DFT results

Formula	Space group	Case	Theory	Calculated smallest direct gap [eV]	lab value
InGaPAs	P3m1	+2.4% biaxial strain in the (0001) plane, other dimensions held	DFT-HSE06	0.471	-
Al2Ga4P5As	No. 8	+2% biaxial strain parallel to (001), zero out-of-plane strain	RPBE	1.044	-
CsCl-type AuCs	-	+1.2% uniaxial deformation along [001]	HSE06@PBE	1.970	-
WTe2	-	atomically thin sheet	rev-vdW-DF2	1.068	-
Bi3LaO8	No. 8	-	TPSS	1.348	-
Ge2COS	No. 9	ε_biax = -0.75% in the (001) plane	PBE0@PBE	3.345	-
tetragonal TiPbO3	-	-	DFT-HSE06	3.815	-
AlYO3	No. 167	same cell size and shape as YCrO3	DFT-HSE06	6.313	-
Al2PAs	P3m1	on the lattice of Ga2PAs	PBE0	3.325	-
chalcopyrite AlCuSe2	No. 122	+3% biaxial strain parallel to (001), zero out-of-plane strain	DFT-HSE06	1.973	unstrained AlCuSe2 (I-42d): band gap = 2.7 eV
ordered Ga0.25Sc0.75N	No. 215	-	DFT-HSE06	3.228	-
FePI	No. 31	+2% [010] uniaxial strain, lateral dimensions fixed	DFT-PBE	0.633	-
ordered Al0.75Ga0.25Sb0.5As0.5	No. 42	-	RPBE	0.536	-
HgHF	No. 216	-	GW (G₀W₀@PBE)	1.679	-
CuY2KS4	No. 63	-	r2SCAN+rVV10	1.242	-
ordered Hf0.5Ti0.5O2	No. 141	same cell size and shape as HfSiO4	HSE03	5.499	-